Calculated properties

Br2H2Hf2STe (Pm)
functional: MGGAC
hole effective mass (harmonic mean over directions): 0.773 m₀
median optical transition energy E_med: 5.840 eV